First-principles data

| formula | symmetry | functional | atomic volume [Å^3/atom] |
|---|---|---|---|
| monoclinic InIrO4 | P2/c | r²SCAN | 12 |
| tetragonal Sc5GeS4 | I4/m | r²SCAN | 18 |
| monoclinic Ag5Au4Zn2 | P2/m | r²SCAN | 17 |
| orthorhombic Sc2V3O8 | Cmc21 | r²SCAN | 11 |
| trigonal Zr5Te6 | P-3m1 | GGA-PBEsol | 25 |
| GaSn2Bi | I-42d | r2SCAN+rVV10 | 33 |
| cubic Zr2Co6C | Fm-3m | r²SCAN | 12 |
| tetragonal Sr2CuGaO3S | P4/nmm | r2SCAN+rVV10 | 14 |
| tetragonal Ba4Hf3O10 | I4/mmm | r²SCAN | 15 |
| orthorhombic LaBiF6 | Amm2 | r²SCAN | 14 |
| WMo2MnB4 | Imm2 | r²SCAN | 10 |
| hexagonal GeSb4Te7 | - | HSE06+D3 | 29 |